Calculated properties

DFT-HSE06 run on O vacancy in the near-interface region of amorphous Al2O3 on (001)-oriented bixbyite In2O3, 4.1 Å into the amorphous Al2O3 from interface 2, at a site bonded to 3 Al (remark: one site in one model; shallow levels aren't counted; a nearby site is lower; a lower state of another sort isn't counted; a lower structure may be missing) finished: stable charge state across the band gap of bixbyite In2O3 = 2 e